InMgP (space group P3m1) was studied in GGA-PBEsol, where its atomic volume equals 22.0 Å³/atom.